gas-phase oxygen transfer Rh(hfac)(CO)2 + N2O → RhO(hfac)(CO)2 + N2, hfac: hexafluoroacetylacetonate; r2SCAN-D4//ωB97X-D3(BJ) (remark: the same calculation in ωB97M-V missed its lab check on activation energies; a far lower saddle may exist); transition-state enthalpy relative to the separated reactants at 298 K for the triplet pathway 200.7 kJ mol⁻¹
the gas-phase addition MoOCl4 + HBr → Mo(OH)BrCl4; PBE0-D3(BJ)//ωB97X-D3(BJ) (remark: not checked against measurements); Δ‡H at 298 K (singlet PES, referenced to separated reactants) 89.3 kJ mol⁻¹
homogeneous gas-phase protolytic reaction between GeCl2(OCH3)2 and CH3OH producing GeCl(OCH3)3 and HCl; PW6B95-D3(BJ)//ωB97X-D3(BJ) (remark: the same calculation in ωB97M-V missed its lab check on activation energies); Δ‡H at 298 K (singlet PES, referenced to separated reactants) 55.1 kJ mol⁻¹
the gas-phase abstraction Ta(CH3O)5 + F → Ta(CH3O)4(HCHO) + HF; PBE0-D3(BJ)//ωB97X-D3(BJ) (remark: the same calculation in ωB97M-V missed its lab check on activation energies; the saddle lies below the separated products); Δ‡H at 298 K (doublet PES, referenced to separated reactants) -196.4 kJ mol⁻¹
Ta(N(CH3)2)5 + Si2H6 → Ta(N(CH3)2)4(SiH3) + SiH3N(CH3)2 (silylation, gas phase); PBE0-D3(BJ)//ωB97X-D3(BJ) (remark: not checked against measurements); Δ‡H at 298 K (singlet PES, referenced to separated reactants) 91.0 kJ mol⁻¹
GeCl4 + GeH4 → GeHCl3 + GeH3Cl (gas-phase ligand exchange); ωB97M-V//ωB97X-D3(BJ) (remark: not checked against measurements); Δ‡H at 298 K (singlet PES, referenced to separated reactants) 184.3 kJ mol⁻¹
NiCl2 + GeH4 → NiHCl + GeH3Cl (gas-phase ligand exchange); CCSD(T)//ωB97X-D3(BJ) (remark: not checked against measurements; the saddle lies below the separated products; its basis overbinds saddles with such heavy atoms, so the barrier is probably too low); transition-state enthalpy relative to the separated reactants at 298 K for the triplet pathway 67.8 kJ mol⁻¹
gas-phase abstraction by OH from Ir(N,N'-dimethylacetamidinate)(CO)2, giving Ir(CH3NC(CH2)NCH3)(CO)2 + H2O, Me-amd: N,N'-dimethylacetamidinate; ωB97M-V//ωB97X-D3(BJ) (remark: this method missed its lab check on activation energies); Δ‡H at 298 K (doublet PES, referenced to separated reactants) -29.5 kJ mol⁻¹
gas-phase abstraction from IrH(PF3)4 by atomic chlorine to form Ir(PF3)4 and HCl; ωB97M-V//ωB97X-D3(BJ) (remark: this method missed its lab check on activation energies; strong spin-orbit coupling is left out); Δ‡H at 298 K (doublet PES, referenced to separated reactants) -37.7 kJ mol⁻¹
the gas-phase addition WOCl4 + HBr → W(OH)BrCl4; PBE0-D3(BJ)//ωB97X-D3(BJ) (remark: not checked against measurements); Δ‡H at 298 K (singlet PES, referenced to separated reactants) 73.6 kJ mol⁻¹
gas-phase protolysis Ir(acac)3 + HI → Ir(acac)2I + Hacac, Hacac: acetylacetone (enol), acac: acetylacetonate; PW6B95-D3(BJ)//ωB97X-D3(BJ) (remark: the same calculation in ωB97M-V missed its lab check on activation energies); Δ‡H at 298 K (singlet PES, referenced to separated reactants) 88.6 kJ mol⁻¹
gas-phase reaction Si(CH3)3(NHSi(CH3)3) + Si(NH2)(OSiH3)3 → Si(CH3)3(NH2) + Si(CH3)3(NHSi(OSiH3)3), second reactant: a molecular model of an amino group on oxide; surface modeled: silicon oxynitride; PBE0-D3(BJ)//ωB97X-D3(BJ) (remark: not checked against measurements); Δ‡H at 298 K (singlet PES, referenced to separated reactants) 82.0 kJ mol⁻¹
the gas-phase ligand exchange MoHCl3 + SiH4 → MoH2Cl2 + SiH3Cl; CCSD(T)//ωB97X-D3(BJ) (remark: not checked against measurements; its basis overbinds saddles with such heavy atoms, so the barrier is probably too low); transition-state enthalpy relative to the separated reactants at 298 K for the triplet pathway 88.3 kJ mol⁻¹
gas-phase abstraction ScCp2Cl + H → ScCp2 + HCl; PW6B95-D3(BJ)//ωB97X-D3(BJ) (remark: the same calculation in ωB97M-V missed its lab check on activation energies; the saddle lies below the separated products); Δ‡H at 298 K (doublet PES, referenced to separated reactants) 27.3 kJ mol⁻¹
gas-phase protolysis Mo((CH3)3CN)2(N(CH3)2)2 + CH3OH → Mo((CH3)3CN)2(N(CH3)2)(CH3O) + HN(CH3)2; r2SCAN-D4//ωB97X-D3(BJ) (remark: the same calculation in ωB97M-V missed its lab check on activation energies); Δ‡H at 298 K (singlet PES, referenced to separated reactants) -4.8 kJ mol⁻¹
BCl2CH3 + Al(CH3)3 → BCl(CH3)2 + Al(CH3)2Cl (gas-phase ligand exchange); PBE0-D3(BJ)//ωB97X-D3(BJ) (remark: not checked against measurements); Δ‡H at 298 K (singlet PES, referenced to separated reactants) -13.8 kJ mol⁻¹
gas-phase conversion of HfI4 to Hf(SiHCl2)I3 via silylation by SiH2Cl2 with release of HI; PBE0-D3(BJ)//ωB97X-D3(BJ) (remark: not checked against measurements; the saddle lies below the separated products); Δ‡H at 298 K (singlet PES, referenced to separated reactants) 158.6 kJ mol⁻¹
gas-phase protolysis ScCp2Cl + HCl → ScCpCl2 + CpH; ωB97M-V//ωB97X-D3(BJ) (remark: this method missed its lab check on activation energies); Δ‡H at 298 K (singlet PES, referenced to separated reactants) 12.1 kJ mol⁻¹
In(CH3)3 + SiF4 → In(CH3)2F + SiF3CH3 (gas-phase ligand exchange); ωB97M-V//ωB97X-D3(BJ) (remark: not checked against measurements); Δ‡H at 298 K (singlet PES, referenced to separated reactants) 55.1 kJ mol⁻¹
gas-phase reaction between Ta(CH3)3Cl2 and OH yielding Ta(CH2)(CH3)2Cl2 and H2O by abstraction; ωB97M-V//ωB97X-D3(BJ) (remark: this method missed its lab check on activation energies); Δ‡H at 298 K (doublet PES, referenced to separated reactants) -34.6 kJ mol⁻¹
gas-phase silylation Ti(CH3)2Cp2 + Si2H6 → Ti(SiH3)(CH3)Cp2 + SiH3CH3; r2SCAN-D4//ωB97X-D3(BJ) (remark: not checked against measurements; part of the path wasn't followed, so the barrier may be higher); Δ‡H at 298 K (singlet PES, referenced to separated reactants) 183.2 kJ mol⁻¹
homogeneous gas-phase protolytic reaction between PtClI(CO)2 and HI producing PtI2(CO)2 and HCl; CCSD(T)//ωB97X-D3(BJ) (remark: the same calculation in ωB97M-V missed its lab check on activation energies; its basis overbinds saddles with such heavy atoms, so the barrier is probably too low); Δ‡H at 298 K (singlet PES, referenced to separated reactants) 47.8 kJ mol⁻¹
homogeneous gas-phase protolytic reaction between SiH2I2 and (CH3)2NNH2 producing SiHI2NHN(CH3)2 and H2; CCSD(T)//ωB97X-D3(BJ) (remark: the same calculation in ωB97M-V missed its lab check on activation energies; its basis overbinds saddles with such heavy atoms, so the barrier is probably too low); Δ‡H at 298 K (singlet PES, referenced to separated reactants) 140.2 kJ mol⁻¹
NbBr5 + SiCl4 → NbBr4Cl + SiBrCl3 (gas-phase ligand exchange); ωB97M-V//ωB97X-D3(BJ) (remark: not checked against measurements); Δ‡H at 298 K (singlet PES, referenced to separated reactants) 94.2 kJ mol⁻¹
homogeneous gas-phase protolytic reaction between RuCl4 and N2H4 producing Ru(NH2NH)Cl3 and HCl; r2SCAN-D4//ωB97X-D3(BJ) (remark: the same calculation in ωB97M-V missed its lab check on activation energies; the saddle lies below the separated products; a ground state's spin is unsure); transition-state enthalpy relative to the separated reactants at 298 K for the triplet pathway -85.6 kJ mol⁻¹
the gas-phase ligand exchange Ni(CH2CHCH2)Cp + In(CH3)3 → Ni(CH3)Cp + In(CH2CHCH2)(CH3)2; PW6B95-D3(BJ)//ωB97X-D3(BJ) (remark: not checked against measurements; the saddle lies below the separated products; part of the path wasn't followed, so the barrier may be higher); Δ‡H at 298 K (singlet PES, referenced to separated reactants) 64.9 kJ mol⁻¹
gas-phase conversion of NiCl2 to Ni(SiCl3)Cl via silylation by Si2Cl6 with release of SiCl4; r2SCAN-D4//ωB97X-D3(BJ) (remark: not checked against measurements; spin-contaminated); Δ‡H at 298 K (singlet PES, referenced to separated reactants) 58.4 kJ mol⁻¹
SnHCl3 + SiH4 → SnH2Cl2 + SiH3Cl (gas-phase ligand exchange); r2SCAN-D4//ωB97X-D3(BJ) (remark: not checked against measurements); Δ‡H at 298 K (singlet PES, referenced to separated reactants) 127.4 kJ mol⁻¹
gas-phase reaction between SiCl(CH3)3 and CH3 yielding Si(CH3)3 and CH3Cl by abstraction; r2SCAN-D4//ωB97X-D3(BJ) (remark: the same calculation in ωB97M-V missed its lab check on activation energies; the saddle lies below the separated products); Δ‡H at 298 K (doublet PES, referenced to separated reactants) 145.9 kJ mol⁻¹
MoO2Cl2 + GeH4 → MoH(O)2Cl + GeH3Cl (gas-phase ligand exchange); r2SCAN-D4//ωB97X-D3(BJ) (remark: not checked against measurements); Δ‡H at 298 K (singlet PES, referenced to separated reactants) 120.2 kJ mol⁻¹
homogeneous gas-phase protolytic reaction between SiH2FN(CH3)2 and HF producing SiHF2N(CH3)2 and H2; PBE0-D3(BJ)//ωB97X-D3(BJ) (remark: the same calculation in ωB97M-V missed its lab check on activation energies); Δ‡H at 298 K (singlet PES, referenced to separated reactants) 92.2 kJ mol⁻¹
the gas-phase ligand exchange SiH3N(CH3)2 + SnCl4 → SiH2ClN(CH3)2 + SnHCl3; CCSD(T)//ωB97X-D3(BJ) (remark: not checked against measurements; its basis overbinds saddles with such heavy atoms, so the barrier is probably too low); Δ‡H at 298 K (singlet PES, referenced to separated reactants) 89.5 kJ mol⁻¹